First-principles data

We ran CCSD(T)//PBE0-D3(BJ) on the gas-phase reaction Te(tBu)2 + NH3 → Te(tBu)(NH2) + isobutane (remark: not checked against measurements; the barrier from the reactants' complex may be much higher) and found that its HTS − ΣH(separated reactants) at 298 K, one step is 244.2 kJ/mol. We ran rev-vdW-DF2 with HSE06 band edges on a carbon-on-oxygen substitution (CO) in wurtzite BeO [P6_3mc] (each chemical potential set to the energy per atom of the pure element) (remark: not checked against measurements) and found that its defect formation energy at mid-gap is 10.36 eV and its preferred defect charge q with the electron chemical potential at mid-gap is -1 e. When a fluorine-on-nitrogen substitution (FN) in cubic BN (in the q = +2 charge state) is calculated with PBEsol, the isotropic on-site force constant of F is 9.4 eV/Å². When an MFM capacitor of tetragonal (P4mm) PbTiO3 (001) with its Ir-terminated IrAl(001) top and bottom electrodes shorted (17 cation planes thick, ending in PbO, CsCl-type IrAl strained to fit the film, abrupt single-domain model, at the interface that the polarization points away from) is calculated with r²SCAN+rVV10 (remark: not checked against measurements; the electrode is strained by up to 8.3%), the N_contacts/A for O(film)–Ir(electrode) is 6.6 per nm², the shortest contact distance between film O and electrode Ir atoms is 1.94 Å, the average O–Ir contact length (O in the film, Ir in the electrode) is 1.94 Å, the N_contacts/A for Pb(film)–Ir(electrode) is 6.6 per nm², the shortest contact distance between film Pb and electrode Ir atoms is 2.73 Å and the average Pb–Ir contact length (Pb in the film, Ir in the electrode) is 2.73 Å. We ran transition-state theory on r²SCAN+rVV10 on (cyclopentadienyl)tris(dimethylamido)hafnium adsorbed on a full inhibitor layer of aniline (bound by aniline → C6H6N* + ½ H2; 5.4 per nm²) on clean Cu(111) (1.48 nm² slab cell, gas phase at 10 Pa) (remark: not checked against measurements; with estimated vibrations) and found that its log10 θ_mol,eq (fractional, non-reactive) at 250 °C is -10.0. We ran r²SCAN+rVV10 on SiMe3(NEt2) adsorbed on bare α-MoO3(010) (coverage 0.77 per nm², reacted: its Si on 1 O, rearranged, and in the adsorbate 1 Si-C bond opened and 1 C-N bond formed) (remark: not checked against measurements; electrons probably enter the slab's conduction band, so it's sensitive to the cell and method; other products may be lower) and found that its reaction energy for chemisorption from the gas, with reaction at the surface (negative = exothermic) is -2.35 eV. We ran rev-vdW-DF2 on HNEtMe adsorbed on bare Ru(0001) (non-dissociative adsorption, θ = 0.99 nm⁻²) and found that its shortest interfacial N-Ru bond, adsorbate N to substrate Ru is 2.25 Å. When a Zn atom (bonded to 4 O; 2.45 Å from the defect) at interstitial H (charge -1; as H on metal; nearest metals In at 1.8 Å, Zn at 2.0 Å, Zn at 2.4 Å, Zn at 2.5 Å and In at 3.2 Å) in amorphous InGaZnO4 of low density (5.24 g/cm³) is calculated with LAK on r²SCAN geometries (remark: such values missed their lab check; a learned potential made the glass; usually not the lowest form at this charge), the zinc-67 quadrupolar coupling C_Q is 22.3 MHz. When a Ga atom (neighbours O at 1.86, 1.90 and 1.99 Å; H at 1.57 Å; nearest metal Ga at 3.06 Å; 1.57 Å from the defect) at an O vacancy holding two H (charge 0; as two H on metals; the missing O was bonded to 3 Ga; nearest metals Ga at 1.6 Å, Ga at 2.2 Å, Ga at 3.1 Å, Zn at 3.2 Å and Ga at 3.3 Å) in amorphous Ga-Zn oxide (Ga:Zn = 2:1) is calculated with r2SCAN (remark: not checked against measurements; a learned potential made the glass; with the core hole its sign may differ), the initial-state Ga 1s core-level shift (CLS) from the mean Ga binding energy in the defect-free film is 0.23 eV and the defect-induced initial-state shift in the Ga 1s binding energy of the same atom is -0.07 eV. We ran LDA on Sr+Mo co-substituted ZrO2 with the tetragonal P42/nmc structure (cation-site fractions: 3.12% Sr, 3.12% Mo) (fully relaxed, single Zr30SrMoO64 SQS) (remark: not checked against measurements) and found that its orientationally averaged ε∞ is 5.61. When the reaction HfCl4 → HfCl3* + Cl* at a full inhibitor layer of hexanethiol (bound by HexSH + OH* → C6H13S* + H2O; 4.2 per nm²), less one molecule per cell, on amorphous HfO2 with 6.7 OH per nm² (1.19 nm² cell, gas at 10 Pa) is calculated with transition-state theory on rev-vdW-DF2//r²SCAN+rVV10 (remark: not checked against measurements; an unconfirmed saddle; one patch of a glass that a learned potential made; with estimated vibrations), the log10[k(250 °C)/s⁻¹] for the adsorbed precursor state reacting is 2.5. We ran HSE06 + Boltzmann transport with a constant relaxation time on Bi2Nb3S6 [P6_3/mcm] (r2SCAN-relaxed structure) (remark: the same calculation in r2SCAN missed its lab check on Hall coefficients for a constant mean free path) and found that its ordinary Hall effect (OHE) coefficient in a weak a-axis magnetic field at 295 K (negative for electrons) is 10.5 ×10⁻¹⁰ m³/C, its 295 K low-field ordinary Hall coefficient (B along c, electrons negative, holes positive) is 34.9 ×10⁻¹⁰ m³/C and its ordinary Hall coefficient R0 in the weak-field limit at 295 K, averaged over directions (negative for electron-like carriers) is 18.6 ×10⁻¹⁰ m³/C. When ZnCl2 adsorbed on the Ni(111) surface is calculated with detailed balance with unit sticking on optB88-vdW//rev-vdW-DF2 (remark: the same calculation in rev-vdW-DF2 missed its lab check on binding energies; some starts fell apart, so it may be short-lived), the log10 of the rate constant for desorption in s⁻¹ at 200 °C is -2.7, the log10 of the rate constant for desorption in s⁻¹ at 300 °C is 0.4 and the log10 of the rate constant for desorption in s⁻¹ at 400 °C is 2.6. When the gas-phase reaction CH3CH2CH3 → CH3CHCH3 + H is calculated with a collision-limit estimate on r²SCAN-D4//PBE0-D3(BJ) with Lindemann falloff (remark: not checked against measurements), the log₁₀ kub (s⁻¹), upper bound at T = 300 °C and p(N2) = 100 Pa is -17.5. When gaseous BBr3(thf) (name: tribromo(tetrahydrofuran)boron) is calculated with r²SCAN-D4//ωB97X-D3(BJ) (remark: not checked against measurements), the ionisation energy (vertical) is 8.78 eV, the adiabatic IP is 8.65 eV, the EA (adiabatic, anion made up of loosely associated fragments) is 0.61 eV and the vertical electron detachment energy of the weakly bound anionic fragment complex is 2.18 eV. We ran LC-ωPBE-D3(BJ)/SMD//B3LYP-D4 on the Zr-N bond-breaking reaction in wet etching of an oxidized zirconium nitride surface (modeled as the cluster Zr(OH)3-NHZr(OH)3) by aqueous HCl (3 extra explicit H2O, [preassociated etchant] = 1 M, via initial coordination of the entering group to the metal) (remark: this method missed its lab check; no saddle was found, so a constrained structure stands in for it; includes the metal's uptake of water; the metal may hold too few waters; forms with a further bridge, which can be much lower, were left out) and found that its ΔG(isolated reactants → transition state 2) for cleavage of the Zr–N bond at 25 °C is -120.0 kJ/mol. When Ca3Au [Pnma] (relaxed using the r2SCAN functional, c the shortest axis and b the longest) is calculated with HSE06, the G/A (ballistic) across (111) is 0.364 ×10¹⁵ S/m². We ran ωB97M-V/SMD//B3LYP-D4 with no outer waters on [VO2(H3PO4)(H2O)3]⁺(aq) (distorted octahedral, singlet, ligand bound by 1 phosphoryl O, protonated at phosphoryl O ×3; ligand, in any protonation state: phosphate) and found that its IAO charge on V is 1.40 e, its Σq_IAO over the H3PO4 ligand is 0.18 e, its mean q_IAO per oxo ligand is -0.55 e, its average IAO charge per water ligand is 0.17 e and its most positive IAO partial charge among the hydrogen atoms is 0.461 e. We ran RPBE ΔSCF on r²SCAN+rVV10 geometries on a surface Mo atom (bonded to 2 O and 10 Mo, and to Mo of the adsorbate; 1.1 Å below the adsorbate-free surface's top heavy atom) beside reacted Mo(C6H6)2 (split into C6H6Mo (on Mo and O) and C6H6 (with no bond to the surface)) on Mo(110), with half a layer of O in threefold hollows (2×1) (coverage 0.89 per nm²) (remark: its lab check passed, but had no case like this; other products may be lower) and found that its binding energy Eb of the molybdenum 3d5/2 level with respect to the Fermi energy after calibration to one experimental line is 228.09 eV and its Mo 3d5/2 core-level shift with respect to the substrate line is 0.19 eV. When a calcium-on-indium substitution (CaIn) in bixbyite In2O3 (charge +1, spin 1, on the In site with 6 O at a mean 2.18 Å, about Ci symmetry, nucleus: O with 4 In at 2.14 to 2.32 Å, 2.68 Å from the atom with the most spin, mean of 2 alike) is calculated with PBEsol on HSE06 geometries (remark: a lower, rearranged state exists), the isotropic ¹⁷O hyperfine constant A_iso is -4.33 MHz, the b(¹⁷O) in A∥ = a + 2b is -12.8 MHz, the electric quadrupole interaction constant eQV_zz/h of O-17 is -1.94 MHz and the integrated spin magnetization in the atom's Voronoi volume is 0.164 electrons. We ran ωB97M-V//ωB97X-D3(BJ) on the gas-phase dissociative ionization e⁻ + RuCp → Ru + Cp⁺ + 2 e⁻ (remark: not checked against measurements; an atom's spin-orbit lowering may be too small) and found that its 0 K thermochemical threshold energy is 11.64 eV. We ran ωB97X-D3(BJ) on gaseous GeCl2(thf)⁺ (doublet, cation of: dichloro(tetrahydrofuran)germanium) and found that its net Hirshfeld charge on the Ge atom is 0.52 e, its Hirshfeld (stockholder) charge of each Cl atom is -0.02 e, its Hirshfeld charge on the tetrahydrofuran ligand is 0.52 e, its Hirshfeld spin on Ge is 0.59, its Hirshfeld spin population per Cl atom is 0.16 and its Hirshfeld spin population on the tetrahydrofuran ligand is 0.08. When the reaction Cl* + H* → HCl(g) (recombinative desorption) at the two atoms of one dimer (Ge-Cl and Ge-H) on otherwise H-covered Ge(001)-(2×1) with an in-plane strain of −1.5% (2.48 nm² surface cell) is calculated with HSE06-D3(BJ)//r²SCAN+rVV10 (remark: not checked against measurements), the ΔE to the non-interacting products (reaction energy) is 2.08 eV, the reaction energy to the adsorbed products, before desorption is 1.75 eV and the desorption energy of the gaseous product is 0.33 eV. When an oxygen interstitial defect (O_{i}) in β-Si3N4 [P6_3/m] (charge +1, spin 1/2, about C1 symmetry, nucleus: N with 1 O at 1.30 Å and 2 Si at 1.80 Å, with the most spin) is calculated with r²SCAN on HSE06 geometries (remark: in a test radical the isotropic part was over 25% off the all-electron value), the a_iso(¹⁴N) is 39.4 MHz and the ¹⁴N dipolar HFCC A_dip (A∥ = A_iso + 2A_dip) is 31.3 MHz. We ran PBE0-D3(BJ) on the gas-phase reaction Ti(OEt)4 → Ti(OEt)3 + OEt (remark: not checked against measurements) and found that its enthalpy of bond dissociation at 298 K is 374.8 kJ/mol and its entropy of reaction, ΔS_rxn (T = 298 K, P = 1 bar) is 210 J/(mol K). When the nitrogen–vacancy complex (NO–VO) in hafnon (HfSiO4) (charge 0, spin 1/2, about Cs symmetry, nucleus: Si with 4 O at 1.63 to 1.65 Å, 5.5 Å from the atom with the most spin) is calculated with HSE06 (remark: this charge is never the stable one), the integrated spin magnetization in the atom's Voronoi volume is 0.003 electrons, the site-projected net spin of s character (PAW sphere) is 0.001 electrons, the p-orbital spin population in the atom's PAW sphere is 0.001 electrons and the Nd↑ − Nd↓ in the atom's PAW sphere is 0.001 electrons. When the yttrium vacancy (VY) in cubic Y2O3 [Ia-3] (charge +2, spin 3/2, on the Y site with 6 O at a mean 2.28 Å, about C2 symmetry, nucleus: O with 1 O at 1.32 Å and 2 Y at 2.57 to 2.62 Å, 3.67 Å from the atom with the most spin, mean of 2 alike) is calculated with DD-PBE0 on HSE06 geometries (remark: the state is in doubt; the ground state is unsure), the isotropic ¹⁷O hyperfine constant A_iso is -15.9 MHz, the b(¹⁷O) in A∥ = a + 2b is -28.2 MHz and the integrated spin magnetization in the atom's Voronoi volume is 0.482 electrons. When an orthorhombic (Pca2_1) Hf0.5Zr0.5O2(111) ferroelectric capacitor with Ru(0001) electrodes at zero bias (single-domain ordered-alloy slab with 6 cation planes, hexagonal close-packed ruthenium strained to match it, abrupt contacts, P = 0 for cubic fluorite, hydrogen excess of 1/2 per outermost cation at the top contact, P directed toward it) is calculated with LDA on r²SCAN+rVV10 geometries (remark: not checked against measurements; includes any change in the interface's reconstruction), the energy change from the stoichiometric interface (relative to H2 at 0 K, uncorrected) is -0.75 eV per H added. We ran HSE06-D3(BJ)//r²SCAN+rVV10 on the etch reaction LaF3(s) + 2 CO(g) → LaF3(CO)2(g) of bulk LaF3 [P-3c1] (remark: only r2SCAN+rVV10 has a lab check's verdict) and found that its energy change of the overall reaction per etched atom is 3.79 eV. When an ordered monolayer of the alkyne C8H6 (R-C≡CH → RCC* + ½ H2, R = phenyl) on clean W(110) is calculated with rev-vdW-DF2 (remark: this kind of calculation missed its lab check), the optimal packing density among 3.54, 4.04 and 4.72 (lowest energy per molecule) is 3.54 molecules/nm². When a 0°-aligned SnSe2 bilayer with AbC-BcA stacking order (anion positions in capital letters, lowest atomic plane first) is calculated with HSE06 on r²SCAN+rVV10 geometries (remark: not checked against measurements), the calculated electronic band gap is 1.21 eV. When the Al vacancy on Al-terminated D022 Al3Hf(001) (top atoms shifted to the lowest form found in the cut's own cell) is calculated with PBEsol (remark: not checked against measurements), the effective energy of formation at 300 °C with respect to the bulk stoichiometric crystal is 0.33 eV.